HfO2 in the antipolar Pbca structure with a cation-site Ti doping level of 6.25%, epitaxial constraint: polar phase (001), biaxial strain -1%, orientation of lowest energy for this phase, 1 SQS, Hf30Ti2O64 by HSE06 on r²SCAN+rVV10 geometries (remark: not checked against measurements) => E_HOMO − E_HOMO(polar Pca2_1 film), anion-aligned -0.13 eV, conduction band minimum relative to that of the polar Pca21 film (aligned at the anions) -0.10 eV
interstitial hydrogen near the interface between SiO2 and Si(111), site in a-SiO2 at 0.1 Å from interface no. 2, coordinated by 2 Si in the +1 state and by 1 Si in the -1 state by HSE (remark: one site in one model; a metastable level; this method missed its lab check; includes rebonding) => vertical charge transition level above the Si VBM (charge -1 → 0) 0.27 eV, reorganization energy in the final charge state, q = -1 → 0 0.60 eV, offset ΔQ of the potential energy minima in the configuration coordinate diagram, 0/-1 4.8 amu^½ Å
amorphous indium-zinc oxide (1:3 In:Zn), O atom (bonded to 4 Zn at 1.92 to 2.17 Å), pristine structure from quench run 1 by r²SCAN (remark: such values missed their lab check; a learned potential made the glass) => ¹⁷O C_Q -2.16 MHz, electric-field-gradient (EFG) asymmetry η 0.60
the aqueous cleavage of the Si-O bond of SiF3-OSi(OSiH3)3 (a cluster model of SiO2) by HF with H3O⁺, 3 further explicit waters, etchant at 1 mol/L, its parts already together, associative path by ωB97M-V/SMD//B3LYP-D4 (remark: this method missed its lab check) => Gibbs free energy of the reactant complex relative to the separated reactants at 25 °C 34.1 kJ/mol, ΔG at 25 °C from the separated reactants to the first transition state (Si–F bond formation with hydrogen transfer) 46.9 kJ/mol, Gibbs free energy of the first intermediate (adduct) relative to the separated reactants at 25 °C 25.8 kJ/mol, Gibbs free energy of TS2 (Si–O bond formation) relative to the separated reactants at 25 °C 39.3 kJ/mol, free energy of intermediate 2 (an adduct) with respect to the isolated reactants at 25 °C 29.2 kJ/mol, Gibbs free energy of the third intermediate (adduct) relative to the separated reactants at 25 °C 17.5 kJ/mol
amorphous SiO2 with 4.1 OH per nm², carrying the product of O-H* + Mo(cht)(CO)3 → O-Mo(CO)3(cht·H)*, reaction Mo(CO)3(cht·H)* + H2 → Mo(CO)2(cht·H)(H2)* + CO, in-plane cell area 1.45 nm², pressure of the gas 10 Pa by transition-state theory on optB88-vdW//r²SCAN+rVV10 (remark: not checked against measurements; from a constrained structure, not a true saddle; one patch of a glass that a learned potential made; the slab has a lower form; with estimated vibrations) => log10 of net reaction events per site per second at 150 °C, disregarding competing reactions -11.7, log10 of net reaction events per site per second at 250 °C, disregarding competing reactions -9.1, log10 of net reaction events per site per second at 350 °C, disregarding competing reactions -7.3, log10 of net reaction events per site per second at 450 °C, disregarding competing reactions -6.0
B-doped wurtzite AlN with B on 4.17% of cation sites, no applied stress, one SQS realization with cell contents Al46B2N48, uniformly poled (one domain) by GGA-PBEsol (remark: not checked against measurements) => C11 386 GPa, C12 138 GPa, C13 109 GPa, C33 362 GPa, C44 114 GPa
gas-phase electron-impact dissociative ionization CCl4 + e⁻ → Cl⁺ + CCl3 + 2e⁻ by r²SCAN-D4//ωB97X-D3(BJ) => Eth (thermochemical, 0 K) 15.73 eV
*C2H5 → *CH3 + *CH2 on the Si-terminated (111) facet of C54-TiSi2 by rev-vdW-DF2 (remark: not checked against measurements) => energy change of the surface reaction, each species adsorbed on its own 0.29 eV
gaseous AsOF3, name: trifluorooxoarsenic by ωB97X-D3(BJ) => distance between As and O 1.587 Å, centre-to-ligand As–F distance 1.682 Å, angle F-As-F 99 deg, F-As-O bond angle 118 deg
neutral Nb atom interacting with a neutral Tl atom in vacuum, best candidate found for the electronic ground state by scalar-relativistic r²SCAN => HOMO energy at 0.35 Å -3.14 eV, HOMO energy at 0.4 Å -2.45 eV, HOMO energy at 0.45 Å -2.47 eV, HOMO energy at 0.5 Å -3.64 eV, HOMO energy at 0.6 Å -3.36 eV, HOMO energy at 0.7 Å -4.62 eV
amorphous In-Ga-Zn-O (In:Ga:Zn = 1:3:6), Zn atom (bonded to 4 O; 3.62 Å from the defect) at interstitial H (charge -1; as H on metal; nearest metals Zn at 1.7 Å, In at 1.9 Å, Zn at 2.8 Å, Zn at 2.9 Å and Zn at 3.2 Å) by LAK on r²SCAN geometries (remark: such values missed their lab check; a learned potential made the glass; usually not the lowest form at this charge) => nuclear quadrupole coupling constant C_Q of ⁶⁷Zn -25.5 MHz
the reaction MoCl5* + BH2* → MoCl4* + BH2Cl* on Mo(110) by rev-vdW-DF2 (remark: this method puts whole depositions too far uphill) => energy change of the surface reaction, each species adsorbed on its own -0.43 eV
Mo(N(CH3)2)4 adsorbed on Si-terminated tetragonal MoSi2(112) by rev-vdW-DF2 (remark: some starts fell apart, so it may be short-lived) => ZPE change on adsorption 0.09 eV, q_ads (Bader) 0.00 e, ΔΦ upon adsorption (1 adsorbate per 1.65 nm²) -1.41 eV, upper end of the adsorbate's harmonic vibrational spectrum 3043 cm^-1
monoclinic HfO2 [No. 14], substitutional lanthanum impurity at the hafnium site (La_Hf), charge +2, spin 3/2, about C1 symmetry, nucleus: O with 1 O at 2.09 Å and 4 Hf at 2.20 to 2.45 Å, 7.0 Å from the atom with the most spin by r²SCAN on HSE06 geometries (remark: a lower, rearranged state exists) => ¹⁷O CQ -6.56 MHz, ∫(ρ↑ − ρ↓) dV over the atom's Voronoi cell 0.425 electrons
bare W(110), dicarbonyl(methylcyclopentadienyl)(nitrosyl)molybdenum adsorbed on a full inhibitor layer of butanethiol (bound by BuSH → C4H9* + S* + ½ H2; 2.7 per nm²), less one molecule per cell,, 1.48 nm² cell by r²SCAN+rVV10 (remark: not checked against measurements) => adsorption energy for molecular (undissociated) adsorption, negative if favourable -1.03 eV
amorphous Al2O3 on amorphous InGaZn4O7, Ga atom (bonded to 4 O at 1.83 to 1.88 Å; 3.0 Å into the amorphous InGaZn4O7 from the interface) in a stack by HSE (remark: one small model of the interface) => q_Ga (IAO, ground state) 1.00 e
diamond cubic Si [No. 227], complex of germanium at a substitutional site and sulfur at a substitutional site (Ge_Si–S_Si), charge 0, atom: Ge with 3 Si at 2.35 to 2.37 Å and 1 S at 2.77 Å, part of the defect by PBEsol ΔSCF on r²SCAN geometries (remark: such values missed their lab check; one k-point can split like atoms by about 0.3 eV; less sure, as charge may have moved towards the hole) => Ge 2p core-level binding energy shift relative to substitutional Ge on the Si site in charge state 0 -0.32 eV
Ca-doped wurtzite ZnO with Ca on 16.7% of cation sites, no applied stress, one SQS realization with cell contents Zn40Ca8O48, uniformly poled (one domain) by r²SCAN+rVV10 (remark: not checked against measurements) => piezoelectric tensor element e33 1.65 C/m², piezoelectric tensor element e31 -0.67 C/m², piezoelectric tensor element e15 -0.47 C/m², effective thin-film piezoelectric coefficient e31,f -1.85 C/m²
Al(acac)* → Al* + acac* on the Ru(10-11) surface, acac: acetylacetonate by harmonic transition-state theory on RPBE//rev-vdW-DF2 (remark: the barrier may be too low, as DFT didn't follow the whole path) => log10(kf/s⁻¹) at 200 °C -2.2, log10(kf/s⁻¹) at 300 °C 0.5, log10(kf/s⁻¹) at 400 °C 2.4, log10 of the reverse rate constant in s⁻¹ at 300 °C, per site at unit coverages 3.1
amorphous In-Ga-Zn-O (In:Ga:Zn = 2:1:3), metal atom (of those within 4 Å) whose 1s level changes most at an O vacancy (charge +2) by HSE06 ΔSCF on r²SCAN geometries (remark: not checked against measurements; a learned potential made the glass; some sites include a lasting rearrangement of the glass) => 1-standard-deviation spread of the Zn 2p XPS chemical shift over the 4 sites at which that atom is zinc 0.46 eV
the aqueous cleavage of the Si-Si bond of SiH3-SiH3 (a cluster model of silicon) by HF2⁻, 3 further explicit waters, etchant at 1 mol/L, an alternative to the lowest path found, associative path by ωB97M-V/C-PCM//B3LYP-D4 (remark: this method missed its lab check) => Gibbs free energy barrier at 25 °C (largest rise from the reactants or any preceding minimum) 101.0 kJ/mol
polar o-ZrO2 with 12.5% of the cations replaced by Ga and 3.12% of the O sites left vacant as compensation, (111) film, +2% biaxial strain, Zr28Ga4O62 SQS cell, single domain, axis 1 = long axis, axis 3 ∥ P (fluorite reference) by r²SCAN (remark: not checked against measurements; the polar phase is strongly distorted) => C11 240 GPa, C22 338 GPa, C33 344 GPa, C23 116 GPa, C13 65 GPa, C12 90 GPa
wurtzite Al0.67Sc0.33N with Gd on 12.5% of the cation sites, stress-free, one quasi-random Al26Sc16Gd6N48 cell by LDA (remark: not checked against measurements) => lattice parameter a 3.348 Å, cell length c 4.950 Å
metal-ferroelectric-metal stack of (001)-oriented P4mm BaTiO3 and Rh(001) electrodes at zero bias, tFE = 16 cation layers, TiO2 bottom termination, BaO top termination, fcc Rh strained to the FE lattice, sharp interfaces, single domain, P↑ (spontaneously flipped from P↓) by TASK on r²SCAN+rVV10 geometries (remark: the same calculation in HSE06 missed its lab check) => conduction-band offset from the electrode Fermi level (P away from the interface) 0.63 eV, electron Schottky barrier height with polarization pointing toward the interface 0.91 eV, hole barrier Φh at the interface with negative bound polarization charge 2.00 eV, φBp at the interface where P points from the film into the electrode 1.72 eV